Calculated properties

Formula  Symmetry  Case  Theory  Result
TiNbCo₆  Fm3̄m, #225  -  r2SCAN  lattice constant a 7.145 Å; density 9.002 g/cm³; mean distance to the nearest neighbour 2.526 Å
Cu4Hg2SiGeS4Se4  P1  at 8 GPa  HSE06  lattice constant a 6.445 Å; lattice constant b 6.482 Å; lattice constant c 7.758 Å; density 6.408 g/cm³; mean distance to the nearest neighbour 2.246 Å; shortest distance from Ge to its first shell of neighbours 2.190 Å